DFT results

r²SCAN gives Na4BaO3 (C2/m) a crystallographic density Dx of 3.60 g/cm³ and a cohesive energy of 3.52 eV/atom.

PBE gives Ir₃La (Pm-3m) a crystallographic density Dx of 16.60 g/cm³, a formation energy with respect to competing phases of 416 meV per atom, a cohesive energy of 6.67 eV/atom and a DOS at EF of 0.97 per eV per atom.

r²SCAN predicts that Al₃Ca₄Si₃ (P-3m1) has a crystallographic density Dx of 2.16 g/cm³, a formation energy with respect to competing phases of 101 meV per atom, a cohesive energy of 3.70 eV/atom and a DOS at EF of 0.56 per eV per atom.

In experiments on ScAlO3 (perovskite, Pnma), the density is 4.28 g/cm³. r²SCAN gives scandium aluminate (R-3) a crystallographic density Dx of 3.97 g/cm³ and a cohesive energy of 6.74 eV/atom.